According to LDA, S substituting for P (next to 2 Ga and 2 In) in Al1 Ga1 In2 P4 [Amm2] (1 out of 24) (remark: doubtful: it includes the strain energy of another functional's geometry) has a ΔE_sub of 0.08 eV.
According to HSEsol, a (010)-oriented surface of O3 Sr1 V1 [P21/m] (slab thickness = 4.0 Å) has a total magnetic moment per atom of 0.20 μB/atom.